First-principles data

With r2SCAN + SOC, we obtain for orthorhombic Li$_3$GaP$_2$ (No. 72) a VB spin splitting of 0.00 meV, a valence-band spin-splitting coefficient α of 0.00 eV Å, a conduction-band spin splitting of 0.00 meV and a linear spin-splitting coefficient of the conduction band of 0.00 eV Å.
With r2SCAN+rVV10, we obtain for monoclinic SiP (No. 12) a second-order elastic constant C$_{11}$ of 35.5 GPa, a second-order elastic constant C$_{12}$ of 21.8 GPa, a second-order elastic constant C$_{13}$ of 23.1 GPa, a second-order elastic constant C$_{22}$ of 175 GPa, a second-order elastic constant C$_{23}$ of 14.8 GPa and a second-order elastic constant C$_{33}$ of 103 GPa.
Calculations on monoclinic Ba$_3$AlN$_3$ (No. 14) with r2SCAN shifted to the HSE06 gap yield a long-wavelength limit of the optical refractive index n$_∞$ of 2.57, an electronic contribution to the dielectric constant of 6.58, a refractive index at a wavelength of 589 nm of 2.84, a zero-frequency electronic birefringence Δn(0) of 0.098, an optical birefringence at 589 nm of 0.167 and an absorption threshold for vertical transitions at α = 1 μm⁻¹ of 2.26 eV.
Calculations on Gd-155 Mossbauer data on triclinic Gd$_3$CBr$_5$ (No. 2) with r2SCAN+rVV10 yield an average isomer shift relative to the SmPd$_3$ source of 0.63 mm/s.
Calculations on tetragonal Ti$_{10}$PdSb$_5$ (No. 97) with r2SCAN yield a computed band-gap energy of 0.00 eV.
Calculations on La3Pd2PtIn3 (P-62m) with r2SCAN yield a ρλ along the worst axis of 25.7 ×10⁻¹⁶ Ω m².
With HSE06, we obtain for triclinic C$_{24}$H$_{22}$O$_{12}$P$_4$Rb$_2$ (No. 2) a computed lowest direct bandgap of 3.90 eV and a computed band gap with SOC of 3.89 eV.
Calculations on tetragonal Ni$_2$ZnGa (No. 123) with r2SCAN yield a Ni-site V$_{zz}$ of -0.40 ×10²¹ V/m², a (V$_{xx}$ − V$_{yy}$)/V$_{zz}$ at the Ni site of 0.00, a magnitude of e²qQ/h at the Ni site of 1.59 MHz, a highest-frequency Ni NQR line of 0.793 MHz, a Zn-site V$_{zz}$ of 0.62 ×10²¹ V/m² and a (V$_{xx}$ − V$_{yy}$)/V$_{zz}$ at the Zn site of 0.00.
With r2SCAN+U+rVV10, we obtain for monoclinic Fe$_2$IrBr$_8$ (No. 8) an electron density-of-states effective mass of 14 m_e, a conduction band effective density of states N$_c$ at 300 K of 1.3e+21 cm^-3, a spacing of the two lowest conduction bands in the spin channel of the CBM of 0.14 eV, a hole mass of 4.5 m_e, a density of states effective mass of holes of 4.3 m_e and a valence band effective density of states N$_v$ at 300 K of 2.2e+20 cm^-3.
With r2SCAN+rVV10, we obtain for orthorhombic Cs$_2$BeZrSe$_4$ (No. 70) an avg. Bader charge (Cs) of 0.81 e, an avg. Bader charge (Be) of 1.61 e, an avg. Bader charge (Zr) of 1.88 e and an avg. Bader charge (Se) of -1.28 e.
With r2SCAN+U+rVV10, we obtain for triclinic Co(N$_2$H$_5$)$_2$(SO$_4$)$_2$ (No. 2) a site-averaged Co spin moment (incl. induced contributions) of 3 μB.
Calculations on hexagonal ZrZnAl (No. 187) with r2SCAN yield a reflectivity at 450 nm of 42 %, a reflectivity at 550 nm of 47 %, a reflectivity at 633 nm of 50 % and a reflectivity at 650 nm of 51 %.
Calculations on ScZr2NiCu2In3 (Amm2) with r2SCAN yield a net spin moment of 0.04 μ_B/atom.
With r2SCAN, we obtain for cubic VFe$_2$Co (No. 225) a cell volume per atom of 12.1 Å^3/atom.
With r2SCAN+rVV10, we obtain for rhombohedral Eu$_2$SI$_2$ (No. 166) a cell volume per atom of 34.6 Å^3/atom.
Calculations on K3Hg2ZnF9 (P-3m1) with r2SCAN yield a computed band-gap energy of 1.78 eV.